Simulation summary

We ran MACE-MPA-0 (machine-learned potential) on a neutral Ti-on-Al antisite in TiAlO3 [R3c] (40-atom cell, from the pure elements) and found that its defect formation energy is -0.11 eV.
We ran MACE-MPA-0 (machine-learned potential) on PtPdNi2Ge4 [Pm] and found that its shear modulus (Hill average) is 45.70 GPa and its Young's modulus (Hill average) is 121.9 GPa.
When TiWCu2 [P4mm] is calculated with r2SCAN+rVV10, the density of states within about 0.4 eV of the Fermi level is 0.882 states/eV per atom.
When a neutral I-on-Br antisite in CsCaI2Br [#47] (30 atoms per supercell, pure elements as reference) is calculated with DFT (PBEsol), the defect formation energy is 0.69 eV.